Computed values

## Y₂TaNbO₈ [P2], superlattice, 1/1 stacking
PBEsol results
density ρ: 6.652 g/cm3
avg. NN distance rNN: 1.973 angstrom
lattice parameter along the a axis: 5.099 angstrom
lattice parameter b: 5.406 angstrom
unit-cell edge length c: 5.283 angstrom
conventional unit-cell parameter β: 96.48 deg

## HCaOCl [P6₃mc]
SevenNet-0 (machine-learned potential) results
E_form: -2.2 eV/atom

## Nb₂Mo₂W₂IrPt [P1], superlattice, 4/4 stacking
PET-OMat-S (machine-learned potential) results
E_form: -0.2 eV/atom

## Y₂Au₂SnGe [P3m1], superlattice, 1/1 stacking
r2SCAN results
density ρ: 9.501 g/cm3
avg. NN distance rNN: 2.813 angstrom
lattice parameter along the a axis: 4.562 angstrom
unit-cell edge length c: 7.398 angstrom
mean separation ⟨d⟩ between germanium and its 10 closest neighbors: 3.021 angstrom
mean separation ⟨d⟩ between tin and its 10 closest neighbors: 3.085 angstrom

## HfIn [Pnma]
PBEsol results
average DOS within approximately ±0.4 eV of the Fermi level: 0.630 states/eV per atom

## germanium disulfide [Ibam]
r²SCAN+rVV10 results
conduction-band effective mass: 0.63 m₀

## TaNbMo₂As₄ [Pm], superlattice, 1/1 stacking
PET-MAD-S 1.6 (machine-learned potential) results
Hill-averaged shear modulus GH: 71.05 GPa
Young's modulus (Voigt–Reuss–Hill average): 182.3 GPa
ω_max(Γ) of the simulation cell: 270.6 cm⁻¹

## Ga₃PAsSb [Imm2]
PET-MAD-S 1.6+D3(BJ) (machine-learned potential) results
volume per atom: 23 Å³ per atom

## Pd [Fm-3m]
AM05 results
remark: doubtful
average DOS within approximately ±0.4 eV of the Fermi level: 1.636 states/eV per atom

## Zn₂SeS [P4̄m2]
PET-OMAD-S+D3(BJ) (machine-learned potential) results
E_form: -0.7 eV/atom

## NaLiAs₂Se₄ [Cm], superlattice, 1/1 stacking
AM05 results
orientationally averaged effective hole mass (harmonic average): 0.444 m₀

## Ti₃AlC [Pm3̄m]
r2SCAN results
average DOS within approximately ±0.4 eV of the Fermi level: 0.606 states/eV per atom

## Pb2HfZrO6 [P4mm], 1 + 1 superlattice
r2SCAN results
remark: doubtful: it includes the strain energy of another functional's geometry
E_form: -2.8 eV/atom

## BaPbSn₂O₆ [P4/mmm]
r2SCAN results
E_form: -2.0 eV/atom

## CdHg2Zn3Se3S3 [Cm], 1 + 1 superlattice
r2SCAN results
orientationally averaged effective hole mass (harmonic average): 0.194 m₀

## HfZrVN₃ [P3m1]
PBEsol results
remark: doubtful
average DOS within approximately ±0.4 eV of the Fermi level: 0.541 states/eV per atom

## fluorite-type strontium fluoride
PET-MAD-S 1.6+D3(BJ) (machine-learned potential) results
E_form: -4.3 eV/atom
experimental value: formation enthalpy -1216.3 kJ/mol (298 K)

## TaWCN [P3m1], superlattice, 2/2 stacking
LDA results
average DOS within approximately ±0.4 eV of the Fermi level: 0.335 states/eV per atom

## CoNiTa₄ [P4/mmm], superlattice, 1/1 stacking
revTPSS results
magnetization M: 0.2 Bohr magnetons per atom

## FeMnPdNi [Pmmm]
MACE-MPA-0 (machine-learned potential) results
Hill-averaged shear modulus GH: 73.05 GPa
Young's modulus (Voigt–Reuss–Hill average): 188.6 GPa
ω_max(Γ) of the simulation cell: 247.8 cm⁻¹
Voigt-Reuss-Hill Poisson ratio ν_VRH: 0.291
speed of sound (longitudinal, polycrystalline): 5.336 km s⁻¹
polycrystalline shear wave velocity: 2.897 km s⁻¹

## AlGaPSb [Pm], 2 + 2 superlattice
PBE results
mean separation ⟨d⟩ between gallium and its 4 closest neighbors: 2.548 angstrom
mean separation ⟨d⟩ between aluminum and its 4 closest neighbors: 2.545 angstrom

## defect chalcopyrite mercury thiogallate
PBEsol results
lattice parameter along the a axis: 5.511 angstrom
unit-cell edge length c: 10.23 angstrom
density ρ: 5.005 g/cm3
avg. NN distance rNN: 2.322 angstrom
mean separation ⟨d⟩ between gallium and its 4 closest neighbors: 2.287 angstrom
experimental value: a = 5.5 Å, density 5 g/cm³ (defect chalcopyrite)

## Hf₂S₂TeSe [P3m1], superlattice, 1/1 stacking
PBE+D3(BJ) results
volume per atom: 24 Å³ per atom

## InAl₂As₂Bi [P3m1]
PBEsol results
average DOS within approximately ±0.4 eV of the Fermi level: 0.217 states/eV per atom